{"formula": "ordered Sr4.5Ca0.5Si3", "sg": "C2/m, no. 12", "case": "Ba-for-Sr substitution (Ba_Sr) (4-fold site), 1 in 18", "xc": "GAM", "remark": "doubtful: it includes the strain energy of another functional's geometry", "substitution energy [eV]": 0.15}
{"formula": "CaAg2TeSe4", "sg": "Imma", "case": "(110) surface, 14.1 Å film", "xc": "HSE06", "calculated band gap [eV]": 0.00}